Computed values

[HSE06] RbLiSnCl6 [P312], (11-20) surface, 6.5 Å film: VBM depth below vacuum = 8.4 eV
[HSEsol+SOC] Cs2PdTe2 [Immm], (010) surface, 16.4 Å film: calculated direct band gap = 1.401 eV
[PET-OMAD-S (machine-learned potential)] Sn2Ge3SeTe4 [R3m]: bulk modulus B0 = 38 GPa
[r2SCAN] permingeatite (Cu3SbSe4), Zr substitutional on Sb, 1/4 substitution: DOS within ~0.4 eV of EF = 0.402 states/eV per atom